Computed values

We ran r2SCAN on tetragonal (P42/nmc) Hf0.5Zr0.5O2 with Ba on 6.25% of the cation sites and compensating vacancies on 3.12% of the O sites (clamped to the polar phase's (111) plane at +2% biaxial strain, in its own lowest orientation, one quasi-random Hf15Zr15Ba2O62 cell) (remark: not checked against measurements; the tetragonal cell is distorted, and is tetragonal only on average) and found that its min(a_pc, b_pc, c_pc) is 5.162 Å, its pseudocubic lattice parameter b_pc, with a_pc ≤ b_pc ≤ c_pc is 5.192 Å and its long-axis lattice parameter of the pseudocubic cell is 5.269 Å.

When antipolar orthorhombic (Pbca) ZrO2 with Ga on 6.25% of the cation sites and F on 3.12% of the anion sites (stress-free, one quasi-random Zr30Ga2O62F2 cell) is calculated with LDA (remark: not checked against measurements), the min(a_pc, b_pc, c_pc) is 4.971 Å, the pseudocubic lattice parameter b_pc, with a_pc ≤ b_pc ≤ c_pc is 5.029 Å and the long-axis lattice parameter of the pseudocubic cell is 5.197 Å.

When polar orthorhombic (Pca21) ZrO2 with Gd on 6.25% of the cation sites and compensating vacancies on 1.56% of the O sites (clamped to the polar phase's (111) plane at +1% biaxial strain, in its own lowest orientation, one quasi-random Zr30Gd2O63 cell) is calculated with LDA (remark: not checked against measurements), the min(a_pc, b_pc, c_pc) is 5.061 Å, the pseudocubic lattice parameter b_pc, with a_pc ≤ b_pc ≤ c_pc is 5.097 Å and the long-axis lattice parameter of the pseudocubic cell is 5.233 Å.

We ran LDA on tetragonal (P42/nmc) Hf0.5Zr0.5O2 with Ce on 25% of the cation sites (stress-free, one quasi-random Hf12Zr12Ce8O64 cell) and found that its min(a_pc, b_pc, c_pc) is 5.106 Å, its pseudocubic lattice parameter b_pc, with a_pc ≤ b_pc ≤ c_pc is 5.113 Å and its long-axis lattice parameter of the pseudocubic cell is 5.165 Å.

We ran LDA on monoclinic P21/c ZrO2 doped with 6.25% Si on the cation sites (clamped to the polar phase's (111) plane at +3% biaxial strain, in its own lowest orientation, one quasi-random Zr30Si2O64 cell) (remark: not checked against measurements) and found that its min(a_pc, b_pc, c_pc) is 4.947 Å, its pseudocubic lattice parameter b_pc, with a_pc ≤ b_pc ≤ c_pc is 5.131 Å and its long-axis lattice parameter of the pseudocubic cell is 5.261 Å.

We ran r2SCAN+rVV10 on polar orthorhombic (Pca21) HfO2 with Sr on 3.12% of the cation sites and compensating vacancies on 1.56% of the O sites (clamped to the polar phase's (111) plane at +1% biaxial strain, in its own lowest orientation, one quasi-random Hf31SrO63 cell) (remark: not checked against measurements) and found that its min(a_pc, b_pc, c_pc) is 5.044 Å, its pseudocubic lattice parameter b_pc, with a_pc ≤ b_pc ≤ c_pc is 5.083 Å and its long-axis lattice parameter of the pseudocubic cell is 5.266 Å.

When yttrium–scandium co-doped tetragonal Hf0.5Zr0.5O2 (P42/nmc), on 6.25% and 6.25% of cation sites respectively, with 3.12% of O sites vacant as compensation (stress-free, one quasi-random Hf14Zr14Y2Sc2O62 cell) is calculated with HSE06 (remark: not checked against measurements; the tetragonal cell is distorted, and is tetragonal only on average), the min(a_pc, b_pc, c_pc) is 5.089 Å, the pseudocubic lattice parameter b_pc, with a_pc ≤ b_pc ≤ c_pc is 5.090 Å and the long-axis lattice parameter of the pseudocubic cell is 5.151 Å.

When antipolar orthorhombic (Pbca) Hf0.5Zr0.5O2 doped with 6.25 cat.% Si (clamped to the polar phase's (111) plane at +2% biaxial strain, in its own lowest orientation, one quasi-random Hf15Zr15Si2O64 cell) is calculated with LDA (remark: not checked against measurements), the min(a_pc, b_pc, c_pc) is 5.015 Å, the pseudocubic lattice parameter b_pc, with a_pc ≤ b_pc ≤ c_pc is 5.044 Å and the long-axis lattice parameter of the pseudocubic cell is 5.207 Å.

We ran r2SCAN on t-HfO2:Sc (P42/nmc) with 6.25% Sc on the cation sublattice and 1.56% charge-compensating V_O on the O sublattice (clamped to the polar phase's (111) plane at -2% biaxial strain, in its own lowest orientation, one quasi-random Hf30Sc2O63 cell) (remark: not checked against measurements; the tetragonal cell is distorted, and is tetragonal only on average) and found that its min(a_pc, b_pc, c_pc) is 5.105 Å, its pseudocubic lattice parameter b_pc, with a_pc ≤ b_pc ≤ c_pc is 5.107 Å and its long-axis lattice parameter of the pseudocubic cell is 5.258 Å.

When tetragonal (P42/nmc) ZrO2 with Gd on 12.5% of the cation sites, Si on 6.25% of the cation sites and compensating vacancies on 3.12% of the O sites (stress-free, one quasi-random Zr26Gd4Si2O62 cell) is calculated with HSE06 (remark: not checked against measurements; the tetragonal cell is distorted, and is tetragonal only on average), the min(a_pc, b_pc, c_pc) is 5.102 Å, the pseudocubic lattice parameter b_pc, with a_pc ≤ b_pc ≤ c_pc is 5.150 Å and the long-axis lattice parameter of the pseudocubic cell is 5.165 Å.

When antipolar orthorhombic Pbca HfO2 with a barium cation fraction of 3.12% and a compensating oxygen-vacancy concentration of 1.56% of O sites (clamped to the polar phase's (111) plane at +3% biaxial strain, in its own lowest orientation, one quasi-random Hf31BaO63 cell) is calculated with r2SCAN+rVV10 (remark: not checked against measurements), the min(a_pc, b_pc, c_pc) is 5.085 Å, the pseudocubic lattice parameter b_pc, with a_pc ≤ b_pc ≤ c_pc is 5.134 Å and the long-axis lattice parameter of the pseudocubic cell is 5.310 Å.

When monoclinic Hf0.25Zr0.75O2 (P21/c) missing 1.56% of its O atoms, with the resulting vacancies uncompensated (stress-free, one quasi-random Zr24Hf8O63 cell) is calculated with r2SCAN (remark: not checked against measurements), the min(a_pc, b_pc, c_pc) is 5.143 Å, the pseudocubic lattice parameter b_pc, with a_pc ≤ b_pc ≤ c_pc is 5.216 Å and the long-axis lattice parameter of the pseudocubic cell is 5.313 Å.

We ran r2SCAN+rVV10 on (La, Ga)-codoped ZrO2 in the antipolar Pbca structure (3.12% and 3.12% cation substitution, respectively, with compensating vacancies at 1.56% of O sites) (stress-free, one quasi-random Zr30LaGaO63 cell) (remark: not checked against measurements) and found that its min(a_pc, b_pc, c_pc) is 5.036 Å, its pseudocubic lattice parameter b_pc, with a_pc ≤ b_pc ≤ c_pc is 5.095 Å and its long-axis lattice parameter of the pseudocubic cell is 5.258 Å.

When Zn-doped monoclinic Hf0.5Zr0.5O2 (P21/c) with Zn on 3.12% of cation sites and charge-compensating vacancies on 1.56% of O sites (stress-free, one quasi-random Zr16Hf15ZnO63 cell) is calculated with PBEsol (remark: not checked against measurements), the min(a_pc, b_pc, c_pc) is 5.119 Å, the pseudocubic lattice parameter b_pc, with a_pc ≤ b_pc ≤ c_pc is 5.182 Å and the long-axis lattice parameter of the pseudocubic cell is 5.290 Å.

We ran LDA on gadolinium and titanium co-doped monoclinic ZrO2 (P21/c) on 6.25% and 3.12% of cation sites respectively, with 1.56% of O sites vacant for charge compensation (stress-free, one quasi-random Zr29Gd2TiO63 cell) (remark: not checked against measurements) and found that its min(a_pc, b_pc, c_pc) is 5.115 Å, its pseudocubic lattice parameter b_pc, with a_pc ≤ b_pc ≤ c_pc is 5.185 Å and its long-axis lattice parameter of the pseudocubic cell is 5.249 Å.

When t-HfO2:Sc (P42/nmc) with 18.8% Sc on the cation sublattice and 4.69% charge-compensating V_O on the O sublattice (stress-free, one quasi-random Hf26Sc6O61 cell) is calculated with PBEsol (remark: not checked against measurements; the tetragonal cell is distorted, and is tetragonal only on average; nearer to cubic than to tetragonal), the min(a_pc, b_pc, c_pc) is 5.058 Å, the pseudocubic lattice parameter b_pc, with a_pc ≤ b_pc ≤ c_pc is 5.062 Å and the long-axis lattice parameter of the pseudocubic cell is 5.078 Å.